First-principles data

| crystal | case | theory | remark | result |
|---|---|---|---|---|
| SiH2I + SiH3I abstraction channel of the gas-phase SiH2I2 + SiH3 reaction | - | transition-state theory with Eckart tunneling on CCSD(T)//ωB97X-D3(BJ) | this method's rates of abstraction were about tenfold off measurements; its basis overbinds saddles with such heavy atoms, so the barrier is probably too low | log10 of the high-pressure-limit rate constant (cm³ molecule⁻¹ s⁻¹) at 100 °C -18.4; log10 of the high-pressure-limit rate constant (cm³ molecule⁻¹ s⁻¹) at 200 °C -17.4; log10 of the high-pressure-limit rate constant (cm³ molecule⁻¹ s⁻¹) at 300 °C -16.7; log10 of the high-pressure-limit rate constant (cm³ molecule⁻¹ s⁻¹) at 400 °C -16.2 |
| bare NiSi(010), in the setting Pnma, whose b is the shortest axis | Si atom (bonded to 2 H and N, and to 2 Ni and Si of the surface) of intact adsorbed SiH3(NiPr2), coverage 0.89 per nm² | r²SCAN ΔSCF on r²SCAN+rVV10 geometries | not checked against measurements; the thin slab distorts; the surface is metastable, as it has a lower form | shift in Si 2p3/2 binding energy from that of Si bonded to 3 H and N in SiH3(NiPr2) vapor, after adding the surface's pre-adsorption work function -0.79 eV; initial-state part of the Si 2p3/2 shift (relative to Si bonded to 3 H and N in gaseous SiH3(NiPr2), after adding the adsorbate-free surface's work function) 2.11 eV; final-state (screening) part of the Si 2p3/2 shift (relative to Si bonded to 3 H and N in gaseous SiH3(NiPr2), after adding the adsorbate-free surface's work function) -2.90 eV |
| gaseous CoCl3 | name: cobalt trichloride | ωB97X-D3(BJ) | - | distance from the cobalt centre to a ligand chlorine atom 2.083 angstrom; Cl–Co–Cl angle 120 deg |
| O interstitial in amorphous Ga-Zn-O (Ga:Zn = 1:1) | at a site where it rests at charge 0 as a peroxide ion, with O bonded to Zn at 1.99 Å, Ga at 2.01 Å, and O bonded to Ga at 1.89 Å | r²SCAN | a learned potential made the glass; not checked against measurements, and a related check on crystals missed; a single hole may be bound too weakly; one site in one model; includes a lasting rearrangement of the glass | (0/-) charge transition level below the CBM 1.09 eV; (-/2-) charge transition level below the CBM 1.23 eV; (0/-) charge transition level above the VBM 0.61 eV; (-/2-) charge transition level above the VBM 0.47 eV |
| P21/c monoclinic phase of HfO2 with Ba dopants at 3.12% of cation sites and charge-neutralizing O vacancies at 1.56% of sites | in-plane cell vectors of the polar phase's (001) plane scaled by -3% biaxial strain, own orientation of lowest energy, one special quasi-random Hf31BaO63 cell | PBEsol | not checked against measurements | one third of the trace of the static dielectric tensor at fixed strain 17.5; clamped out-of-plane static dielectric constant with the long axis normal to the film and the 2-fold axis in-plane 15.5; one third of the trace of the optical dielectric tensor 5.01; lowest eigenvalue of the clamped static dielectric tensor 14.9; intermediate principal clamped static permittivity ε^S 18.4; largest principal static dielectric constant at fixed strain 19.1 |
| wurtzite AlN co-doped with Zn (16.7% of cation sites) and Ti (16.7% of cation sites) | (0001) film, biaxial strain ε = -3%, one quasi-random cation arrangement in an Al32Zn8Ti8N48 cell | LDA | the same calculation in r2SCAN+rVV10 missed its lab check | k_t² 2.5 % |
| Al at the fcc Rh Σ9 (114)[1-10] symmetric tilt GB | preferred segregation site, areal solute density 1/1.23 nm⁻² | r²SCAN | - | distance from the Al solute to the nearest Rh atom 2.53 angstrom; Bader charge of the Al solute 2.07 e; Al solute Voronoi volume 14.0 Å³ |
| the reactant complex of the gas-phase reaction HfCl4 + Si(OOH)(OSiH3)3 → Hf(OOSi(OSiH3)3)Cl3 + HCl | singlet; second reactant: a molecular model of a hydroperoxide; surface modeled: silica | ωB97X-D3(BJ) | - | length of the Hf–Cl bond that is cleaved in the reaction 2.45 angstrom; Mayer bond index of the Hf-Cl bond that the reaction cleaves 0.86; length of the H–O bond that is cleaved in the reaction 0.99 angstrom; Mayer bond index of the H-O bond that the reaction cleaves 0.90; Hf–O distance (bond formed in the reaction) 3.30 angstrom; Mayer bond order of the new Hf–O bond made by the reaction 0.03 |